Calculated properties

We ran PET-OMat-S (machine-learned potential) on NiPt<sub>2</sub>Ti<sub>3</sub>Si<sub>3</sub> (Imm2, orthorhombic) and found that its G<sub>VRH</sub> is 77.26 GPa, its VRH-averaged elastic modulus E is 199.4 GPa, its Poisson's ratio (Hill) is 0.291, its longitudinal acoustic velocity (polycrystalline average) is 5.832 km s⁻¹, its aggregate shear-wave velocity V<sub>S</sub> is 3.169 km s⁻¹ and its θ<sub>D</sub>^el is 415.7 K.
We ran EAM (force field) on Cu<sub>2</sub>AgCo<sub>9</sub> (P-1, triclinic) (P-1-ordered, unlike-pair fraction 67%) and found that its G<sub>VRH</sub> is 49.79 GPa, its VRH-averaged elastic modulus E is 134.8 GPa, its highest Gamma-point phonon wavenumber of the calculated cell is 293.3 cm^-1, its energy relative to the ordered C2/m structure is 4.294 meV atom⁻¹, its Poisson's ratio (Hill) is 0.354 and its longitudinal acoustic velocity (polycrystalline average) is 4.958 km s⁻¹.
We ran vdW-DF-cx on carbon dioxide-I and found that its G<sub>VRH</sub> is 4.91 GPa, its VRH-averaged elastic modulus E is 12.87 GPa, its elastic tensor component C<sub>11</sub> is 14.79 GPa, its elastic tensor component C<sub>12</sub> is 9.51 GPa and its elastic tensor component C<sub>44</sub> is 7.44 GPa. Experiment gives it a Young's modulus of 13.12 GPa (solid, 80 K).
We ran PET-MAD-S 1.6 (machine-learned potential) on Ge<sub>3</sub>Sn<sub>3</sub>S<sub>4</sub>Se<sub>2</sub> (C2/m, monoclinic) and found that its G<sub>VRH</sub> is 27.43 GPa, its VRH-averaged elastic modulus E is 67.51 GPa, its Poisson's ratio (Hill) is 0.231, its longitudinal acoustic velocity (polycrystalline average) is 3.933 km s⁻¹, its aggregate shear-wave velocity V<sub>S</sub> is 2.327 km s⁻¹ and its θ<sub>D</sub>^el is 267.9 K.
We ran MACE-MPA-0 (machine-learned potential) on Cr4BC (I422) and found that its G<sub>VRH</sub> is 208.6 GPa, its VRH-averaged elastic modulus E is 520.1 GPa, its elastic tensor component C<sub>11</sub> is 662.5 GPa, its elastic tensor component C<sub>12</sub> is 203.7 GPa, its elastic tensor component C<sub>13</sub> is 205.2 GPa and its elastic tensor component C<sub>33</sub> is 539.3 GPa.
We ran PET-OMat-S (machine-learned potential) on Ni<sub>5</sub>AuPt<sub>4</sub> (P4/mmm, tetragonal) and found that its G<sub>VRH</sub> is 74.19 GPa, its VRH-averaged elastic modulus E is 198.2 GPa, its elastic tensor component C<sub>11</sub> is 316.7 GPa, its elastic tensor component C<sub>12</sub> is 142.0 GPa, its elastic tensor component C<sub>13</sub> is 166.8 GPa and its elastic tensor component C<sub>33</sub> is 235.8 GPa.
We ran MACE-MPA-0 (machine-learned potential) on Ge<sub>4</sub>Se<sub>5</sub>S (C2/m, monoclinic) (remark: doubtful: it relaxed to a cell whose proportions differ from the given one's by over 8%) and found that its G<sub>VRH</sub> is 15.97 GPa, its VRH-averaged elastic modulus E is 40.35 GPa, its Poisson's ratio (Hill) is 0.263, its longitudinal acoustic velocity (polycrystalline average) is 3.151 km s⁻¹, its aggregate shear-wave velocity V<sub>S</sub> is 1.786 km s⁻¹ and its θ<sub>D</sub>^el is 205.6 K.
When CuRh (Pm-3m, cubic) is calculated with PET-OMat-S (machine-learned potential), the G<sub>VRH</sub> is 35.86 GPa, the VRH-averaged elastic modulus E is 100.6 GPa, the elastic tensor component C<sub>11</sub> is 173.9 GPa, the elastic tensor component C<sub>12</sub> is 172.8 GPa, the elastic tensor component C<sub>44</sub> is 117.0 GPa and the Poisson's ratio (Hill) is 0.403.
When C<sub>14</sub>H<sub>4</sub>Br<sub>6</sub>N<sub>4</sub> (P-1, triclinic) is calculated with PET-MAD-S 1.6+D3(BJ) (machine-learned potential), the G<sub>VRH</sub> is 6.91 GPa, the VRH-averaged elastic modulus E is 17.35 GPa and the Poisson's ratio (Hill) is 0.255.
When Na<sub>2</sub>H<sub>2</sub>Te (C2/c, monoclinic) is calculated with r²SCAN, the G<sub>VRH</sub> is 9.43 GPa, the VRH-averaged elastic modulus E is 24.51 GPa, the Poisson's ratio (Hill) is 0.300, the longitudinal acoustic velocity (polycrystalline average) is 3.365 km s⁻¹ and the aggregate shear-wave velocity V<sub>S</sub> is 1.799 km s⁻¹.
When W<sub>3</sub>MoS<sub>7</sub>Te (P3m1, trigonal) is calculated with r²SCAN+D3(BJ), the G<sub>VRH</sub> is 42.77 GPa, the VRH-averaged elastic modulus E is 103.5 GPa, the elastic tensor component C<sub>11</sub> is 237.3 GPa, the elastic tensor component C<sub>12</sub> is 53.19 GPa and the elastic tensor component C<sub>13</sub> is 10.21 GPa.
When RhVTa<sub>5</sub>Sb (Pmm2, orthorhombic) is calculated with SevenNet-l3i5 (machine-learned potential), the G<sub>VRH</sub> is 48.41 GPa, the VRH-averaged elastic modulus E is 133.5 GPa, the Poisson's ratio (Hill) is 0.379, the longitudinal acoustic velocity (polycrystalline average) is 4.216 km s⁻¹, the aggregate shear-wave velocity V<sub>S</sub> is 1.864 km s⁻¹ and the θ<sub>D</sub>^el is 240.9 K.
We ran r²SCAN on Rb3NaAg2Bi2 (Pm) and found that its G<sub>VRH</sub> is 6.31 GPa, its VRH-averaged elastic modulus E is 16.78 GPa, its Poisson's ratio (Hill) is 0.330, its longitudinal acoustic velocity (polycrystalline average) is 2.201 km s⁻¹ and its aggregate shear-wave velocity V<sub>S</sub> is 1.109 km s⁻¹.
We ran PET-OMat-S (machine-learned potential) on NiAs-type PtSn (P63/mmc) and found that its G<sub>VRH</sub> is 38.92 GPa, its VRH-averaged elastic modulus E is 105.5 GPa, its elastic tensor component C<sub>11</sub> is 150.0 GPa, its elastic tensor component C<sub>12</sub> is 106.8 GPa, its elastic tensor component C<sub>13</sub> is 84.11 GPa and its elastic tensor component C<sub>33</sub> is 255.7 GPa.
We ran PET-OMat-S (machine-learned potential) on Cu<sub>2</sub>Rh<sub>5</sub>Mn (I4/mmm, tetragonal) and found that its G<sub>VRH</sub> is 92.20 GPa, its VRH-averaged elastic modulus E is 234.3 GPa, its elastic tensor component C<sub>11</sub> is 261.9 GPa, its elastic tensor component C<sub>12</sub> is 111.6 GPa, its elastic tensor component C<sub>13</sub> is 140.3 GPa and its elastic tensor component C<sub>33</sub> is 224.2 GPa.
We ran MACE-MPA-0 (machine-learned potential) on Zn<sub>3</sub>CdS<sub>2</sub>Se<sub>2</sub> (Cmm2, orthorhombic) (lattice fixed to that of PbZn<sub>3</sub>S<sub>2</sub>Se<sub>2</sub>) and found that its G<sub>VRH</sub> is 22.67 GPa, its VRH-averaged elastic modulus E is 56.75 GPa, its Poisson's ratio (Hill) is 0.252, its longitudinal acoustic velocity (polycrystalline average) is 3.929 km s⁻¹, its aggregate shear-wave velocity V<sub>S</sub> is 2.263 km s⁻¹ and its θ<sub>D</sub>^el is 256.2 K.
When Li2Cd2PSb (R3m) is calculated with PBEsol, the G<sub>VRH</sub> is 28.57 GPa, the VRH-averaged elastic modulus E is 71.91 GPa, the elastic tensor component C<sub>11</sub> is 86.58 GPa, the elastic tensor component C<sub>12</sub> is 32.89 GPa, the elastic tensor component C<sub>13</sub> is 27.36 GPa and the elastic tensor component C<sub>33</sub> is 98.77 GPa.
When InAl2P3 (Imm2) (on the lattice of InAl2As3) is calculated with r²SCAN, the G<sub>VRH</sub> is 42.62 GPa, the VRH-averaged elastic modulus E is 99.85 GPa, the Poisson's ratio (Hill) is 0.171, the longitudinal acoustic velocity (polycrystalline average) is 6.034 km s⁻¹ and the aggregate shear-wave velocity V<sub>S</sub> is 3.800 km s⁻¹.
We ran MACE-MPA-0 (machine-learned potential) on Ni<sub>5</sub>Pt<sub>2</sub>Fe<sub>3</sub> (P3m1, trigonal) and found that its G<sub>VRH</sub> is 65.63 GPa, its VRH-averaged elastic modulus E is 176.7 GPa, its elastic tensor component C<sub>11</sub> is 292.9 GPa, its elastic tensor component C<sub>12</sub> is 166.0 GPa, its elastic tensor component C<sub>13</sub> is 119.4 GPa and its elastic tensor component C<sub>33</sub> is 324.4 GPa.
When TiSnPb<sub>2</sub>O<sub>6</sub> (Fm-3m, cubic) is calculated with MACE-MPA-0+D3(BJ) (machine-learned potential), the G<sub>VRH</sub> is 33.94 GPa, the VRH-averaged elastic modulus E is 95.45 GPa, the elastic tensor component C<sub>11</sub> is 284.2 GPa, the elastic tensor component C<sub>12</sub> is 112.1 GPa, the elastic tensor component C<sub>44</sub> is 16.07 GPa and the Poisson's ratio (Hill) is 0.406.
When wolframite indium orthotantalate (P2/c, monoclinic) is calculated with SevenNet-l3i5+D3(BJ) (machine-learned potential), the G<sub>VRH</sub> is 64.44 GPa, the VRH-averaged elastic modulus E is 171.3 GPa, the Poisson's ratio (Hill) is 0.329, the longitudinal acoustic velocity (polycrystalline average) is 5.600 km s⁻¹, the aggregate shear-wave velocity V<sub>S</sub> is 2.824 km s⁻¹ and the θ<sub>D</sub>^el is 408.2 K.